Computed values

V_O + NH complex near the a-HfO2/a-InGa3Zn2O8 interface, depth in a-InGa3Zn2O8 = 0.7 Å, relative to interface 1 / TASK (remark: one site in one model; the passivant doesn't stay bonded at the defect; the defect moves or rebonds away from this site; includes a wider rearrangement of the stack; the same calculation in HSE06 missed its lab check) / transition level above valence band of amorphous InGa3Zn2O8 (+6/+5): 1.30 eV